rutile GeO₂ (space group P4₂/mnm), Ge-site Rh, charge +1, spin 1, about D2h symmetry, nucleus: O with 2 Ge at 1.89 to 1.95 Å and 1 Rh at 1.91 Å, 1.91 Å from the atom with the most spin, mean of 4 alike / DD-PBE0 on HSE06 geometries / isotropic hyperfine parameter a for ¹⁷O: -8.00 MHz / ¹⁷O anisotropic hfi parameter (A∥ − a)/2: -14.0 MHz / ¹⁷O quadrupolar coupling constant C_Q: 5.37 MHz / Voronoi atomic spin population ρ: 0.152 electrons
the gas-phase reaction MoH2Cp2 + Si(CH3)(OSiH3)3 → MoH2(CH3)Cp + Si(OSiH3)3(cyclo[CHCHCHCHCH]), second reactant: a molecular model of a methyl; surface modeled: a low-k organosilicate / PBE0-D3(BJ)//ωB97X-D3(BJ) (remark: not checked against measurements) / H(products) − H(reactants) at 298 K: 305.0 kJ mol⁻¹
MeOH adsorbed on bare tetragonal W2N(001), of the β-Mo2N type, coverage 0.68 per nm², intact / r2SCAN+rVV10 (remark: the surface is metastable, as it has a lower form) / shortest interfacial O-W bond, adsorbate O to substrate W: 2.21 Å / largest adsorption-induced change in C-O bond length: 0.026 Å / largest adsorption-induced change in O-H bond length: 0.010 Å / largest adsorption-induced change in C-H bond length: -0.005 Å
monoclinic Ga₂O₃, complex formed by an O vacancy and Ga-site Li, on the Ga site with 4 O neighbours at a mean 1.84 Å and the O site with 3 Ga neighbours at a mean 1.91 Å, net spin 2 μB at charge +2 and 1 μB at charge +1 / DD-r2SCAN / E(2+/+) - E_VBM: 1.42 eV / E_CBM - E(2+/+): 4.12 eV
Br-Si(100)(2×1) with one Si-Br bond on each dimer atom, one impact of a neutral 25 eV Cl atom, incident along the normal, aimed at a point 0.1 Å from the highest Si atom, on a line that passes 0.77 Å from Br 2.1 Å above the top and 0.10 Å from Si at the top, slab at 0 K, depths below the host's highest atom, negative above it / r2SCAN molecular dynamics (remark: one trajectory, not a mean) / kinetic energy of the substrate at t = 0.8 fs: 0.00 eV / kinetic energy of the substrate at t = 6.1 fs: 0.00 eV / kinetic energy of the substrate at t = 11.5 fs: 0.00 eV / kinetic energy of the substrate at t = 16.9 fs: 0.01 eV / kinetic energy of the substrate at t = 22.9 fs: 1.20 eV / kinetic energy of the substrate at t = 25.2 fs: 4.09 eV
InP (space group F-43m), P recoil, bonded to 4 In, 144-atom cell at 0 K, kicked along [-0.2 -1 -0.57], 29° from pointing at a bonded neighbour, on a line that passes 1.2 Å from the In atom 2.2 Å ahead, one trajectory after a recoil of 14.3 eV / r2SCAN (remark: not checked against measurements) / maximum potential energy along the trajectory relative to the perfect crystal: 12.18 eV
reaction AlH(Me-amd)* → AlH* + Me-amd* on Al/Cu-terminated η2-CuAl(001) (axes b < c < a), Me-amd: N,N'-dimethylacetamidinate / harmonic transition-state theory on r2SCAN+rVV10//rev-vdW-DF2 (remark: the same calculation in rev-vdW-DF2 missed its lab check on barriers) / log10 of the forward rate constant in s⁻¹ at 200 °C: 3.6 / log10 of the forward rate constant in s⁻¹ at 300 °C: 5.4 / log10 of the forward rate constant in s⁻¹ at 400 °C: 6.6 / log10(k_rev/s⁻¹) at 300 °C, per site at unit coverages: 6.0
NiAl (space group Pm-3m), under a constant hydrostatic tension of 2 GPa, in tension along [100], other stresses relaxed, stress and strain counted from the hydrostatic state / PBEsol / true stress in tension at 1% strain: 1.00 GPa / true stress in tension at 2.5% strain: 2.26 GPa / true stress in tension at 5% strain: 3.93 GPa / true stress in tension at 7.5% strain: 5.33 GPa / true stress in tension at 10% strain: 6.58 GPa / true stress in tension at 12.5% strain: 7.70 GPa
amorphous InGaZnO₄ cooled from the melt at 270 K/ps, O atom (of a hydroxyl; neighbours Zn at 2.05 Å (which has 4 O), In at 2.22 Å (5 O), In at 2.25 Å (6 O); H at 0.966 Å; 0.97 Å from the defect) at interstitial H (charge +1; as a hydroxyl; nearest metals Zn at 2.5 Å, In at 2.8 Å, In at 2.8 Å, Ga at 3.0 Å and In at 3.1 Å) / r2SCAN with half a core hole (remark: such values missed their lab check; a learned potential made the glass) / chemical shift of the O K absorption edge onset vs. the same atom with the defect absent: 2.77 eV / shift of the intensity-weighted mean energy of the O K-edge absorption vs. the same atom with the defect absent: 1.43 eV
reaction Si₃H₈* → SiH₃SiHSiH₃* + H* on Si-terminated PtSi(011) (axes b < a < c) precovered with 5.1 F per nm², 1.58 nm² cell / harmonic transition-state theory on optB88-vdW//rev-vdW-DF2 (remark: the same calculation in rev-vdW-DF2 missed its lab check on clean surfaces' barriers) / log10(k_rev/s⁻¹) at 300 °C, per site at unit coverages: 10.4
BN (space group F-43m), B-site Co, neutral, 2 unpaired electrons / PBEsol (partly with r2SCAN force constants) + T-matrix and Boltzmann transport (remark: the same calculation in r2SCAN missed its lab check; leaves out scattering by the defect's spin or reorientation; rough, as its electronic state depends on the k-points; the force constants are rough; sensitive to a small gap between the defect's levels) / defect concentration giving Δκ_L/κ_L,0 = −10% at 300 K: 2.7e+18 cm⁻³ / defect concentration giving Δκ_L/κ_L,0 = −50% at 300 K: 4.6e+19 cm⁻³
clean InAs(110), band of the symmetric C-H stretch of CH3 bonded to Si (3 modes per cell) at the reacting site after the step SiMe3(NMe2) → SiMe3* + NMe2*, 1.6 nm² cell / rev-vdW-DF2 (remark: not checked against measurements; the product may have lower forms) / IR intensity per cell from the dynamic dipole normal to the surface: 4.1 km/mol